CaPdO₃ in Cmcm by HSE → calculated lowest direct bandgap 2.463 eV
Ga₅N₃PAs in Imm2 by GGA-PBEsol → V/N 14.8 Å³ per atom
WAl3 in Pm-3m by EAM (force field) → softest optical mode frequency at q = 0 (negative if unstable) 135.8 cm^-1
CaRhP in P6₃/mmc by r²SCAN → V/N 19.5 Å³ per atom